Calculated properties

Compound & Symmetry & Functional & Resistivity times mean free path along worst axis [×10⁻¹⁶ Ω m²] \\
\hline
Cu1 Mg14 Zr1 & P-6m2, No. 187 & r2SCAN & 29.5 \\